PBEsol gives AgAlGe2O6 in R-3 a density of 5.010 g/cm³, a mean distance to the nearest neighbour of 1.964 Å, a lattice constant a of 4.952 Å, a lattice constant c of 17.61 Å and a mean distance from the Al site to its 6 nearest neighbours of 1.933 Å.